Simulation summary

- Ge$_3$TeSe$_2$ [No. 164]: r2SCAN+rVV10 mass density 5.44 g/cm3, energy relative to competing phases 20 meV atom⁻¹, cohesive energy E$_c$ 3.50 eV/atom, total DOS at the Fermi energy 0.08 per eV per atom
- CaYZn$_{10}$ [No. 47]: r2SCAN meta-GGA mass density 6.46 g/cm3, energy relative to competing phases -5 meV atom⁻¹, cohesive energy E$_c$ 2.05 eV/atom, total DOS at the Fermi energy 0.30 per eV per atom
- CrAsSe$_3$ [No. 12]: r2SCAN+rVV10 mass density 5.15 g/cm3, energy relative to competing phases 55 meV atom⁻¹, cohesive energy E$_c$ 3.42 eV/atom
- NbMo$_3$ [No. 71]: r2SCAN meta-GGA mass density 9.78 g/cm3, energy relative to competing phases 3 meV atom⁻¹, cohesive energy E$_c$ 5.90 eV/atom, total DOS at the Fermi energy 0.48 per eV per atom
- defect chalcopyrite HgGa2S4 [I-4]: r2SCAN meta-GGA mass density 4.85 g/cm3, energy relative to competing phases -28 meV atom⁻¹, cohesive energy E$_c$ 3.24 eV/atom; vs expt.: density 4.9 g/cm³
- Heusler Co2MnGa [Fm-3m]: r2SCAN meta-GGA mass density 8.81 g/cm3, energy relative to competing phases 2 meV atom⁻¹, cohesive energy E$_c$ 4.09 eV/atom, total DOS at the Fermi energy 0.59 per eV per atom
- MgAl [P4/mmm]: r2SCAN+rVV10 mass density 2.27 g/cm3, energy relative to competing phases 22 meV atom⁻¹, cohesive energy E$_c$ 2.77 eV/atom, total DOS at the Fermi energy 0.37 per eV per atom
- La$_2$YSb$_2$ [No. 127]: r2SCAN meta-GGA mass density 6.35 g/cm3, energy relative to competing phases 6 meV atom⁻¹, cohesive energy E$_c$ 4.64 eV/atom, total DOS at the Fermi energy 0.72 per eV per atom
- Ti₂MnZnO₆ [No. 146]: r2SCAN meta-GGA mass density 4.92 g/cm3, energy relative to competing phases 7 meV atom⁻¹, cohesive energy E$_c$ 5.85 eV/atom
- CaCu$_2$O$_2$ [No. 141]: r2SCAN+U+rVV10 mass density 5.19 g/cm3, energy relative to competing phases 31 meV atom⁻¹
- Sr2PdGa3 [P6/mmm]: r2SCAN meta-GGA mass density 5.33 g/cm3, energy relative to competing phases 67 meV atom⁻¹, cohesive energy E$_c$ 3.30 eV/atom, total DOS at the Fermi energy 0.70 per eV per atom
- Y2NiZn [P21/m]: r2SCAN+rVV10 mass density 5.87 g/cm3, energy relative to competing phases 29 meV atom⁻¹, cohesive energy E$_c$ 4.16 eV/atom, total DOS at the Fermi energy 0.84 per eV per atom
- Ag$_2$HgGeTe$_2$S$_2$ [No. 5]: r2SCAN meta-GGA mass density 6.19 g/cm3, energy relative to competing phases 44 meV atom⁻¹, cohesive energy E$_c$ 2.76 eV/atom
- Zr2NiAs [P21/m]: r2SCAN+rVV10 mass density 7.50 g/cm3, energy relative to competing phases -17 meV atom⁻¹, cohesive energy E$_c$ 5.93 eV/atom, total DOS at the Fermi energy 0.62 per eV per atom
- ScRu$_4$Ga$_3$ [No. 229]: r2SCAN meta-GGA mass density 9.70 g/cm3, energy relative to competing phases 9 meV atom⁻¹, cohesive energy E$_c$ 5.15 eV/atom, total DOS at the Fermi energy 0.78 per eV per atom
- HoIn2 [Cmmm]: r2SCAN meta-GGA mass density 8.80 g/cm3, energy relative to competing phases 6 meV atom⁻¹, total DOS at the Fermi energy 0.43 per eV per atom